Within PBEsol on r2SCAN geometries, the recoil ejection of SiHCl from the surface of (100) silicon substrate, originally bare with buckled dimers in a p(2×2) pattern, that has taken up 5.1 × 10¹⁴ HCl/cm² (SiHCl with 2 Si-Si bonds to the surface given a translational kick straight out along the normal, its Si starting 1.93 Å under the highest atom, in a 1.18 nm² cell at 0 K) (remark: the same calculation in r2SCAN missed its lab check on differences between elements' cohesive energies) is found to have a frozen-geometry removal energy E_rem of neutral SiHCl of 4.30 eV.
The recoil ejection of Ge from the surface of bare Si0.5Ge0.5(100), with buckled dimers (p(2×2)) (kick 25° from the outward normal at a random open azimuth to the Ge atom, which has 2 Ge-Ge and 1 Ge-Si bonds to the surface and is outermost, 1.22 nm² cell at 0 K) was studied in RPBE on r2SCAN geometries (remark: not checked against measurements), where its ΔE for removal of neutral Ge to infinity (all atoms frozen) equals 4.74 eV.